First-principles data

InAu₂Pd₈ in C2/m; DFT-r2SCAN; electrons per atom (filled shells, In 5p): 1.9; band centre from the Fermi level (filled shells, In 5p): -3.62 eV
CuAg₂Cl₂F in Cmc2₁; r2SCAN+rVV10; mean electron effective mass: 0.85 m_e
AgGdBaTe₂Se in Cmcm; r2SCAN+rVV10; nearest neighbours (Ag–Se): 2.68 Å; nearest neighbours (Ag–Te): 2.77 Å; nearest neighbours (Gd–Se): 2.95 Å; nearest neighbours (Ba–Se): 3.30 Å
Ga₂In₂Au in P4/mbm; DFT-r2SCAN; colour CIELAB (L*): 93; colour CIELAB (a*): 0.00; colour CIELAB (b*): 0.00; colour CIELAB (C*): 0.00
PbCs₂O₂ in P1̄; r2SCAN+rVV10; elastic constant (C11): 46.8 GPa; elastic constant (C12): 15.3 GPa; elastic constant (C13): 18.2 GPa; elastic constant (C22): 33.1 GPa; elastic constant (C23): 12.9 GPa; elastic constant (C33): 33.6 GPa
SnGaAu₂Ba in P4/nmm; DFT-r2SCAN; field gradient Vzz (Ba): 1.88 ×10²¹ V/m²; field gradient's asymmetry (Ba): 0.00; quadrupole coupling size (Ba): 10.7 MHz; highest NQR line (Ba): 5.35 MHz; field gradient Vzz (Ga): -3.59 ×10²¹ V/m²; field gradient's asymmetry (Ga): 0.00
Heusler TiFe₂Ge; DFT-r2SCAN; distance to the next valence band: 0.00 eV
Os₂NiNa₃O₉ in P3̄m1; r2SCAN+U; states at the Fermi level: 0.18 per eV per atom
Cs2SrTa6Cl18 in R-3; r2SCAN+rVV10; mean Bader charge (Cs): 0.88 e; mean Bader charge (Sr): 1.64 e; mean Bader charge (Ta): 1.43 e; mean Bader charge (Cl): -0.67 e
C₁₅H₁₃Br₂MnN₃ in P1̄; r2SCAN+rVV10; mean Bader basin volume (N): 12.9 Å³; mean Bader basin volume (H): 5.9 Å³; mean Bader basin volume (Mn): 11.6 Å³; mean Bader basin volume (C): 10.4 Å³; mean Bader basin volume (Br): 39.3 Å³
AlPt₆Ca₂B in R3̄m; DFT-r2SCAN; interband ε2 (0.5 eV): 27; interband ε2 (0.75 eV): 20; interband ε2 (1 eV): 18; interband ε2 (1.25 eV): 23; interband ε2 (1.5 eV): 26; interband ε2 (2 eV): 18
Pd₅RhSc₄ in C2/m; DFT-r2SCAN; width of hyperbolic range: 0.00 eV; mean interband ε2 from 800 to 2500 nm: 38
Fe₂HfSiC in Cmcm; DFT-r2SCAN; largest spin moment within a sphere: 1.73 μB; best other order less best altermagnet: -46 meV per magnetic atom
Y₂SeS in R3̄m; DFT-r2SCAN; field gradient Vzz (Y): 0.21 ×10²¹ V/m²; field gradient's asymmetry (Y): 0.00; field gradient Vzz (Se): 1.74 ×10²¹ V/m²; field gradient's asymmetry (Se): 0.00; field gradient Vzz (S): -0.30 ×10²¹ V/m²; field gradient's asymmetry (S): 0.00
C7H10N2O2 in P-1; r2SCAN + spin-orbit coupling; r2SCAN gap with the coupling: 3.80 eV
CuCaGe in P6₃/mmc; DFT-r2SCAN; mean Bader charge (Ca): 1.42 e; mean Bader charge (Cu): -0.46 e; mean Bader charge (Ge): -0.96 e
Cs2NiH4 in I4/mmm; DFT-r2SCAN; hole mass (in the ab plane): 8.1 m_e
Ac3ONSe2 in C2/m; r2SCAN+rVV10; formation energy: -2.53 eV/atom
PuLa₂O₆ in Immm; DFT-r2SCAN; effective density of valence states at 300 K: 4.6e+20 per cm³; distance to the next valence band of its spin: 0.24 eV; distance to the valence top of the other spin: 0.42 eV
InMg₂Rb₂Br₇ in I4/mmm; r2SCAN+rVV10; energy above hull: 39 meV/atom; cohesive energy: 3.15 eV/atom; density: 3.94 g/cm³
Pt₂Mg₉La in I4₁/amd; DFT-r2SCAN; electrons per atom (filled shells, La 5d): 2.9; band centre from the Fermi level (filled shells, La 5d): -1.31 eV; electrons per atom (filled shells, La 4f): 0.1; band centre from the Fermi level (filled shells, La 4f): -0.91 eV; electrons per atom (filled shells, Pt 5d): 9.5; band centre from the Fermi level (filled shells, Pt 5d): -3.28 eV
PbCs₂F₆ in P3̄m1; DFT-r2SCAN; shear modulus: 11.9 GPa; Young's modulus: 30.6 GPa; Poisson ratio: 0.29; density: 5.45 g/cm³; hydrostatic bulk modulus: 24.0 GPa; universal anisotropy index: 0.25
rock-salt CdS in Fm3̄m; r2SCAN shifted to the HSE06 gap; refractive index at long wavelengths: 2.72; electronic permittivity: 7.40; refractive index at 589 nm: 2.93; onset of direct absorption at 1 per μm: 2.80 eV; calculated onset above band gap: 1.57 eV; onset of direct absorption at 10 per μm: 3.38 eV; vs expt.: CdS (P63mc): refractive index 2.34 (low-intensity index), electronic permittivity 5.27 (298 K)
BiAgSr₂O₆ in P2₁/c; DFT-r2SCAN; distance to the next valence band: 0.00 eV
InSc₂ in P6̄2m; DFT-r2SCAN; nearest neighbours (Sc–In): 2.96 Å
Co₄Ti₃Ge₄ in Immm; DFT-r2SCAN; states at the Fermi level: 0.43 per eV per atom
RuSc₂Ge in P4/mmm; DFT-r2SCAN; mean Bader basin volume (Sc): 10.6 Å³; mean Bader basin volume (Ru): 24.5 Å³; mean Bader basin volume (Ge): 23.2 Å³
NbIrSr₂O₆ in Fm3̄m; DFT-r2SCAN; calculated least direct gap: 1.89 eV; calculated band gap with spin-orbit coupling: 1.70 eV
HfMgTl₂O₆ in R3; DFT-r2SCAN; mean electron effective mass: 0.33 m_e
UHgTl₂S₄ in P2/m; r2SCAN+rVV10; distance to the next valence band: 0.18 eV
Ca3PtAl3Ge2 in P-62m; DFT-r2SCAN; interband ε2 (0.5 eV): 9.7; interband ε2 (0.75 eV): 7.3; interband ε2 (1 eV): 7.7; interband ε2 (1.25 eV): 16; interband ε2 (1.5 eV): 27; interband ε2 (2 eV): 19
cubic antiperovskite Li₃OBr; r2SCAN shifted to the HSE06 gap; refractive index at long wavelengths: 1.81; electronic permittivity: 3.27; refractive index at 589 nm: 1.84; Abbe number: 39; onset of direct absorption at 1 per μm: 5.89 eV; calculated onset above band gap: 0.01 eV